Computed values

According to r²SCAN, niobium on the silicon sublattice at the C-core 30° Shockley partial dislocation in SiC (silicon carbide) (F-43m, #216) (Burgers vector 1/6⟨112⟩, line along ⟨110⟩, glide plane (111), core structure: glide set, with its core atoms paired along the line, one defect per 12.3 Å of line) has a distance between niobium and its closest atom in the bulk, charge +1 of 2.02 Å and a Löwdin atomic charge on Nb in the bulk (q = +1) of 1.21 e.